According to r²SCAN with HSE06 band edges, P on N's site in BeCN2 (I-42d) (in equilibrium with the phases into which the crystal would decompose) (remark: further charges may be stable) has a formation energy E_f of the defect with charge +3 for a Fermi level at the top of the valence band of 3.40 eV, a formation energy E_f of the defect with charge +2 for a Fermi level at the top of the valence band of 3.86 eV, a formation energy E_f of the defect with charge +1 for a Fermi level at the top of the valence band of 4.70 eV, a formation energy E_f of the defect with charge 0 for a Fermi level at the top of the valence band of 6.17 eV, a formation energy E_f of the defect with charge -1 for a Fermi level at the top of the valence band of 10.67 eV and a formation energy E_f of the defect with charge -2 for a Fermi level at the top of the valence band of 14.35 eV.